Within ωB97M-V//ωB97X-D3(BJ), the gas-phase dissociative electron attachment e⁻ + YCl3(PMe3) → YCl3⁻ + PMe3 (remark: not checked against measurements) is found to have an E_th (thermochemical, 0 K) of -0.01 eV. The recoil ejection of Mg from the surface of clean MgO(100) surface (Mg bound to the surface by 5 Mg-O bonds and 0.04 Å lower than the top atom of the slab, kicked 25° off the outward normal along a random unobstructed azimuth, 1.41 nm² lateral cell, 0 K) was studied in r2SCAN molecular dynamics (remark: not checked against measurements), where its estimated residual outward kinetic energy of Mg after escape, for a recoil energy of 16.2 eV equals 0.35 eV and its estimated residual outward kinetic energy of Mg after escape, for a recoil energy of 17.59 eV equals 2.07 eV. the surface reaction Mo(C6H6)(CO)3* → Mo(cyclo[CCHCHCHCHCH])(CO)3* + H* on Mo(110) precovered to 1.7 × 10¹⁴ C6H6 per cm² (slab cell with a surface area of 1.75 nm²) was studied in harmonic transition-state theory on r2SCAN+rVV10//rev-vdW-DF2 (remark: the same calculation in rev-vdW-DF2 missed its lab check on clean surfaces' barriers; the barrier may be too high, as the path starts above the reactants' lowest state; may be too fast, as any rise to the separated fragments isn't counted), where its log₁₀ of the forward rate constant k_f (s⁻¹) at 200 °C equals -9.5, its log₁₀ of the forward rate constant k_f (s⁻¹) at 300 °C equals -5.5, its log₁₀ of the forward rate constant k_f (s⁻¹) at 400 °C equals -2.6 and its log₁₀ of the reaction probability per gas-surface collision at 300 °C, without blocking by the layer equals 0.0. gaseous GaMe3 (name: trimethylgallium (TMGa)) was studied in binary-encounter-Bethe (BEB) theory on G0W0 levels//ωB97X-D3(BJ) (remark: not checked against measurements), where its electron collisional ionisation rate coefficient in a Maxwellian plasma with kT_e = 2 eV equals 3.2e-16 m³/s, its electron collisional ionisation rate coefficient in a Maxwellian plasma with kT_e = 3 eV equals 2.6e-15 m³/s, its electron collisional ionisation rate coefficient in a Maxwellian plasma with kT_e = 5 eV equals 1.8e-14 m³/s and its electron collisional ionisation rate coefficient in a Maxwellian plasma with kT_e = 10 eV equals 9.2e-14 m³/s. Cd on Si's site in beta-Si3N4 (space group P63/m) (charge 0, spin 1, about Cs symmetry, nucleus: N with 2 Si at 1.64 to 1.66 Å and 1 Cd at 2.03 Å, 3.41 Å from the atom with the most spin, mean of 2 alike) was studied in HSE06 hybrid DFT, where its ¹⁴N isotropic hyperfine coupling constant equals 1.40 MHz, its axial part b of the ¹⁴N hyperfine interaction (A∥ = a_iso + 2b) equals 1.30 MHz, its quadrupolar coupling constant C_Q for nitrogen-14 equals -1.60 MHz, its η equals 0.03, its net spin within the atom's Voronoi cell equals 0.049 electrons and its integrated s spin density inside the atomic PAW sphere equals 0.002 electrons. Within r2SCAN with a full core hole, an O atom (of a hydroxyl; neighbours Zn at 1.92 Å (which has 4 O), Zn at 2.07 Å (4 O), Zn at 2.09 Å (4 O); H at 0.997 Å; 1.0 Å from the defect) at interstitial H (charge +1; as a hydroxyl; nearest metals Zn at 2.3 Å, Zn at 2.4 Å, Zn at 2.5 Å, Zn at 2.7 Å and Zn at 3.0 Å) in a-GaZnO (Ga:Zn = 1:5) (convolved with a 1 eV broadening function, energies calibrated on the observed peak of ZnO) (remark: such values missed their lab check; a learned potential made the glass) is found to have an O K-edge XANES onset energy at σ = 0.25 Mb of 533.85 eV, a centroid energy of the O K-edge absorption spectrum between 528 and 548 eV of 539.65 eV, an O K-edge XANES peak energy (peak 1 of 2) of 538.4 eV and a position of the 2nd of 2 oxygen K-edge absorption peaks of 544.5 eV. [TiCl2(OH)(H2O)3] (solvent: water) (octahedral structure, 2S + 1 = 2) was studied in ωB97M-V/SMD//B3LYP-D4 with no outer waters, where its Ti partial atomic charge (IAO) equals 1.22 e, its ⟨q_IAO⟩ of the Cl ligands equals -0.65 e, its ⟨q_IAO⟩ of the H₂O ligands equals 0.16 e, its net charge of the coordinated OH group in the intrinsic atomic orbital basis equals -0.41 e, its q_IAO(most positive H) equals 0.435 e and its electron spin population at the titanium centre equals 0.98. Within DFT (PBEsol), the band of the Si-O stretch of OH bonded to Si (one mode per cell) at the reacting site after the step O-HfCl3* + MeOH → O-HfCl2(OMe)* + HCl (earlier: HfCl4 binds at O-H and loses Cl as HCl) on (101) surface of α-cristobalite SiO2 with 4.9 Q³ silanols/nm² (1.6 nm² per periodic cell) (remark: the product may have lower forms) is found to have an average length of the stretching bonds of 1.623 Å. the gas-phase ligand exchange Pt(CH3)3Cp + Al(CH3)3 → Pt(CH3)4 + Al(CH3)2Cp was studied in r2SCAN-D4//ωB97X-D3(BJ) (remark: not checked against measurements; the saddle lies below the separated products), where its activation enthalpy at 298 K relative to the separated reactants on the singlet surface equals 34.8 kJ/mol. Within r2SCAN+rVV10, the reaction Hf(OH)* + F* + H2O(g) → Hf(OH)2* + HF(g) at a top Hf atom (originally bonded to 6 F; already out on the surface, 6.3 Å from its lattice site) on F-terminated m-HfO2(-111) (18.3 F nm⁻²) (on a reconstructed surface, cell area 1.31 nm²) (remark: not checked against measurements; the surface has many rebuilt forms, and lower ones may exist; the surface is metastable, as it has a lower form) is found to have a reaction energy ΔE for taking up the ligand of 0.18 eV. Within r2SCAN on HSE06 geometries, a complex of substitutional Zn on the Ga site and a Li interstitial defect (Zn_Ga–Li_i) in β-Ga2O3 (space group C2/m, #12) (charge +1, spin 1/2, on the Ga site with 4 O at a mean 1.84 Å, about C1 symmetry, nucleus: Ga with 4 O at 1.82 to 1.89 Å, 3.24 Å from the atom with the most spin) (remark: the isotropic part lacks core polarization; in a test radical the isotropic part was over 25% off the all-electron value) is found to have a Fermi contact term for ⁶⁹Ga of -39.6 MHz and a dipolar hyperfine coupling T(⁶⁹Ga) (A∥ = A_iso + 2T) of -0.69 MHz. A free-standing (100) slab, 0.88 nm thick, of TaN (space group Fm-3m, #225) (4-layer slab) was studied in PBEsol on rescaled r2SCAN geometries (remark: this method missed its lab check on elements' work functions), where its WF equals 3.15 eV. Within LDA on r2SCAN+rVV10 geometries, a shorted FeCAP made of (111)-oriented Pca21 Hf0.5Zr0.5O2 and Ru(0001) electrodes (6 cation planes thick, ordered alloy, hcp Ru strained to fit the film, abrupt single-domain model, polarization counted from cubic fluorite, with Sc in place of all the outermost cations and 1/2 O removed for each outermost cation at its top interface, polarized toward the top interface) (remark: not checked against measurements) is found to have an out-of-plane internal field E_int in the film (positive if parallel to the polarization) of 2.0 MV/cm. the vapor-phase conversion of Hf(CH3)3F and Al(CH3)3 into Hf(CH3)4 and Al(CH3)2F by exchange of ligands was studied in ωB97X-D3(BJ), where its length of the new hafnium–carbon bond in the first reaction product equals 2.22 Å, its BO_Mayer(Hf–C) of the new bond in product 1 equals 1.01, its Hirshfeld charge of Hf in the first product equals 0.80 e, its length of the new aluminum–fluorine bond in the second reaction product equals 1.67 Å, its Mayer bond order (MBO) of the newly formed Al–F bond in the second product equals 1.06 and its Hirshfeld charge on Al in the second product equals 0.65 e. Substitutional Ir on the Zn site (Ir_Zn) in wurtzite ZnO (space group P63mc, #186) (charge +2, spin 1/2, about Cs symmetry, nucleus: O with 1 Ir at 1.94 Å and 3 Zn at 2.01 to 2.10 Å, 1.94 Å from the atom with the most spin, mean of 2 alike) was studied in HSE06 hybrid DFT (remark: sensitive to the k-mesh), where its smallest-magnitude principal value of the ¹⁷O hyperfine tensor equals -3.45 MHz, its principal component of A(¹⁷O) with the second-largest magnitude equals -10.5 MHz, its largest-magnitude principal value of the ¹⁷O hyperfine tensor equals -67.4 MHz and its core spin-polarisation contribution to A_iso(¹⁷O) equals 14.0 MHz. An F atom (bonded to Hf of the surface) of reacted ClF3 (split into ClF (on O) and 2 × F (on Hf)) on bare, unpassivated (-111) surface of the monoclinic polymorph of HfO2 (coverage = 0.76/nm2) was studied in r2SCAN ΔSCF on r2SCAN+rVV10 geometries (remark: not checked against measurements; other products may be lower), where its F 1s core-electron binding-energy shift relative to molecular ClF3 in the gas phase, F bound to Cl, mean over 3 atoms equals -3.38 eV, its initial-state part of the F 1s BE shift, referenced to F bonded to Cl in gaseous ClF3, mean over 3 such atoms equals -2.03 eV and its final-state relaxation contribution to the F 1s core-level binding-energy shift vs. gaseous ClF3 (F bonded to Cl, mean over 3 such atoms) equals -1.35 eV. the second transition state in the aqueous cleavage of the Ge-Si bond of Ge(SiH3)(OH)F-SiH3 (a cluster model of SiGe) by F⁻ (3 further explicit waters, etchant at 1 mol/L, associative path; at this point: Ge-O forms and Ge-Si breaks) was studied in B3LYP-D4/C-PCM, where its Ge-Si bond distance (bond to the leaving group) equals 3.532 Å, its abs(ν_imag) equals 64 1/cm, its internuclear distance of the nascent Ge–O bond equals 2.683 Å and its angle θ between the incipient bond and the bond to the leaving group (LG) equals 101 °. the C-for-Si substitution in the near-interface region of the SiO2/4H-SiC(11-20) stack (layer: amorphous SiO2, distance from interface 2: 2.1 Å, bonded atoms: 4 O) was studied in TASK (remark: one site in one model; includes a wider rearrangement of the stack; involves a charge that breaks a bond of the interface's own; the same calculation in HSE06 missed its lab check), where its defect effective U parameter centered on charge state 0 equals -0.90 eV. Within r2SCAN+rVV10//rev-vdW-DF2, the reaction Al(CH3CH(CH2)CH3)3F* + RuF4* → Al(CH3CH(CH2)CH3)2F* + Ru(CH3CH(CH2)CH3)F4* on Al/Ru-terminated RuAl(110) (remark: this method puts whole depositions too far uphill; the energy of spin polarization is rev-vdW-DF2's; the slab's lower magnetic state isn't used) is found to have a reaction energy with each species adsorbed separately of -0.75 eV. An O atom (bonded to 2 In and 2 Zn at 1.96 to 2.23 Å) in a-InZnO (In:Zn = 1:1) (quenched structure 7, no defects) was studied in r2SCAN meta-GGA (remark: such values missed their lab check; a learned potential made the glass), where its C_Q(¹⁷O) equals 4.79 MHz and its quadrupole asymmetry parameter η equals 0.41. A complex of substitutional B on the Si site and substitutional Ti on the Hf site (B_Si–Ti_Hf) in zircon-type HfSiO4 (0 charge state, S = 1/2, symmetry close to Cs) was studied in DD-PBE0 on HSE06 geometries (remark: a lower, rearranged state exists), where its summed spin population Σρ(B) equals 0.00 electrons, its summed spin population Σρ(Hf) equals -0.01 electrons, its summed spin population Σρ(O) equals 1.04 electrons, its summed spin population Σρ(Si) equals 0.00 electrons and its summed spin population Σρ(Ti) equals -0.03 electrons. Within PBE0-D3(BJ) on r2SCAN+rVV10 geometries, the reaction S-S + H2O → S-OH + H-S of one molecule with one S-S bond in non-crystalline GeS2 (single 2.06 Å S–S bond, a low-TS choice, attacked S linked to 1 S and 1 Ge, leaving S linked to 1 S and 1 Ge at an angle of 100° to the bond) (remark: the same calculation in r2SCAN+rVV10 missed its lab check on reaction energies; a learned potential made the glass) is found to have an energy of the product minus that of the free molecule plus the empty glass of 0.91 eV. Within r2SCAN+rVV10, the reaction B-O + H2S → B-SH + H-O of one molecule with one B-O bond in borophosphosilicate glass with three B and two P to 14 Si (modelled as Si28B6P4O75) (at one 1.36 Å bond picked for a low product, with the attacked B bonded to 3 O, and the leaving O to 1 B and 1 Si at an angle of 149° to the bond) (remark: the glass is a bond-switching model; other bonds change too) is found to have a ZPE correction to the reaction energy (from the gas-phase molecule and pristine glass) of 0.15 eV. Within r2SCAN+rVV10//rev-vdW-DF2, dissociation of adsorbed Al(iPr-amd)I2 into adsorbed AlI2 and adsorbed iPr-amd on Al-terminated Ni2Al3(10-11) (iPr-amd: N,N'-diisopropylacetamidinate) (remark: the same calculation in rev-vdW-DF2 missed its lab check; the barrier may be far too high, as the path may not begin at the reactant's lowest pose; only an estimate, as no saddle converged) is found to have a barrier height from the adsorbed reactant to the transition state of 1.28 eV and a transition-state energy relative to the gas-phase reactant of -0.87 eV. Within r2SCAN meta-GGA, a near-interface Si dangling bond with two Si and one Ge back-bonds in the HfO2/SiO2/Si-strained Si0.5Ge0.5(001) stack (0.6 Å into the Si0.5Ge0.5 from interface 4, the lower (001) face of Si0.5Ge0.5 against SiO2, total charge +1, reaction: Si-H + H in a bond of the channel → bare Si + H2) (remark: one path at one site in one model; a lower spin state wasn't relaxed; the same calculation in HSE06 missed its lab check) is found to have an E_initial w.r.t. isolated dangling bond (q = 0) + H2(g) + hole at the Si0.5Ge0.5 VB edge of 0.44 eV, an energy of the transition state measured from the separated neutral dangling bond, H2 gas molecule and hole at the top of the Si0.5Ge0.5 valence band of 1.17 eV and a final-state energy relative to the isolated neutral dangling bond, gas-phase H2 and a hole at the Si0.5Ge0.5 VBM of 0.65 eV. the transfer of one hydrogen atom from CH3OH* to the surface, leaving CH2OH*, on Ru(10-15) initially covered with 1.8 EtCp groups/nm² (slab cell with a surface area of 1.69 nm²) was studied in optB88-vdW//rev-vdW-DF2 (remark: the same calculation in rev-vdW-DF2 missed its lab check on clean surfaces' barriers; the clean surface's cell may differ in width), where its change in apparent activation energy relative to the clean surface, both measured from the gas phase equals 0.36 eV. Within HISS, substitutional Mg on the B site (Mg_B) in BN (space group F-43m, #216) (overall spin moment 2 μB when the defect charge is +1, 1 μB when it is 0) (remark: this method missed its lab check) is found to have a (0/+) defect level above the top of the valence band of 0.16 eV and a donor ionization energy (0/+) of 6.49 eV. Within r2SCAN+rVV10//rev-vdW-DF2, the reaction Ni(Me-amd)2* → Ni(CH3NC(CH3)NCH2)(Me-amd)* + H* on Al/Ni-terminated NiAl(110) precovered with 11.0 H per nm² (1.64 nm² cell, Me-amd: N,N'-dimethylacetamidinate) (remark: the same calculation in rev-vdW-DF2 missed its lab check on clean surfaces' barriers) is found to have a barrier height from the adsorbed reactant to the transition state of 2.01 eV and a transition-state energy relative to the gas-phase reactant of -1.40 eV. Within r2SCAN+rVV10, the reaction Si-H + CH3OH → Si-OCH3 + H2 of one molecule with one Si-H bond in hydrogenated amorphous silicon (a-Si:H) containing 10% hydrogen (H12Si108 supercell) (one 1.49-Å bond chosen because its product lies low, the Si under attack bonded to 1 H and 3 Si, the departing H to 1 Si) (remark: barely checked against measurements; a learned potential made the glass; probably about 0.2 eV too low, to judge by coupled cluster on molecules) is found to have an energy barrier relative to the most stable pre-reaction complex at the bond of 1.36 eV. Substitutional P on the Ti site (P_Ti) in rhombohedral BaTiO3 was studied in r2SCAN meta-GGA (remark: this charge state isn't settled), where its closest phosphorus–oxygen distance, charge state 0 equals 1.54 Å and its displacement of P from the lattice site in charge state 0 equals 0.51 Å. Within PBE0-D3(BJ)/SMD//B3LYP-D4, the aqueous cleavage of the Si-O bond of Si(OH)3-OB(OH)3⁻ (a cluster model of borosilicate glass) by water (helped by NH3) (3 extra explicit H2O, [etchant] = 1 M, associative pathway) (remark: this method missed its lab check) is found to have a Gibbs free energy of activation ΔG‡ at 25 °C for the greatest climb from the reactants or any previously reached minimum of 64.3 kJ/mol and a log10 of the per-bond transition state theory rate in s⁻¹ at 25 °C in 1 M etchant of 1.5. InGaZnO4 (space group R3m) doped with 1.4×10²¹ cm⁻³ Mn on 11.1% of the In sites (crystal with separate Ga and Zn layers, neutral dopants in a periodic supercell, undoped r2SCAN lattice parameters, without SOC) was studied in LAK on r2SCAN geometries (remark: not checked against measurements), where its mean energy of the majority-spin Mn d level in the conduction band above the valence band edge equals 2.20 eV, its bottom of the majority-spin manganese d band within the conduction band above the valence-band edge equals 2.18 eV, its top of the spin-majority Mn d-derived band in the CB, measured from the VBM equals 2.24 eV, its majority-spin CB Mn d level occupation equals 0.0 % and its Mn site-projected fraction of the majority-channel Mn d-like CB states equals 63 %.